First-principles data

adsorbed Mn monomer on Au(111) stretched biaxially by 3% | r2SCAN+rVV10 | d_min(adatom–Au) at the lowest-energy adsorption site 2.55 Å | had at the global-minimum site (zero at the clean surface's outermost atom) 1.62 Å | QTAIM (Bader) charge at the minimum-energy site 0.88 e | unsigned Hirshfeld spin moment of the adatom in its ground-state adsorption site 4.72 μB | energy in the hcp hollow less that in the fcc hollow -0.007 eV